Simulation summary

platinum dinitride (PtN2) [#205] ((001)-plane biaxial strain: +0.8%) was studied in HISS (remark: doubtful), where its electron band mass equals 0.68 m₀.